First-principles data

HSEsol gives tetragonal Ga4Sb2SeSn in I-42m a calculated widest gap near the Fermi level of 0.802 eV and a calculated gap between filled and empty levels of 0.802 eV.